First-principles data

intermetallic TiPd7 (space group Fm-3m) (at 3 GPa) was studied in HSE06 hybrid DFT, where its V/N equals 14.6 Å³/atom.

L21 SnCuNi2 (at 4 GPa) was studied in DFT-LDA, where its electronic density of states near the Fermi level (within about 0.2 eV) equals 0.521 states/eV per atom and its ⟨v_F⟩ equals 6.402 10⁵ m/s.

intermetallic Ta2V (space group I4/mmm) was studied in HSE06 hybrid DFT, where its compression modulus equals 202 GPa.

PoAsBr (space group P3m1) was studied in r²SCAN+rVV10, where its ΔH_f equals -0.33 eV per atom.